Calculations on K4CuCl5 in C2/m, no. 12 with r2SCAN meta-GGA yield an incompressibility of 14 GPa.

Calculations on the (110) surface of FeTaSb7(BF4)7F36 in Pm with r2SCAN+rVV10 yield an E_surf of 0.12 J/m^2.